DFT results

## NaLiO (I4/mmm)
PBE0@PBE results
theoretical E_gap: 3.7 eV

## silicon carbide (No. 156), +0.75% biaxial strain in the (0001) plane
PBEsol results
theoretical E_gap: 1.6 eV
observed: unstrained SiC (α, P63mc): band gap = 2.9 eV (indirect, approximate)

## ordered Sn1.5Ge0.5SiN4 (No. 6)
RPBE results
theoretical E_gap: 1.3 eV

## B1 rubidium chloride, on the lattice of KCl
GW (G0W0 from LDA) results
theoretical E_gap: 8.0 eV
observed: unstrained RbCl (NaCl structure, Fm-3m): band gap = 8.5 eV

## CoCuAl5 (No. 8)
PBE results
theoretical E_gap: 0.0 eV

## Tl2Na2PBr (No. 99), on the lattice of Cs2Na2PBr
GW (G0W0 from PBE) results
theoretical E_gap: 0.9 eV

## rock salt manganese telluride (No. 225)
HSEsol results
remark: not the ground state
theoretical E_gap: 0.0 eV
observed: MnTe (NiAs type, P63/mmc): band gap = 1.3 eV (bulk crystal)

## ordered HfSSe0.5Te0.5 (No. 8), +2.25% shear strain between [010] and [100]
rev-vdW-DF2 results
theoretical E_gap: 0.0 eV